Computed values

According to RPBE, the (0001) surface of hcp Li (P63/mmc) (5.1 Å film) has a DOS within ~0.2 eV of EF of 0.520 states/eV per atom. At the DFT (PBEsol) level, gallium incorporated on the silicon sublattice (site 1 of 5) in SnGeSi14 (P-42m) (site fraction 1/28) (remark: doubtful: it includes the strain energy of another functional's geometry) shows a ΔE_sub of 0.48 eV.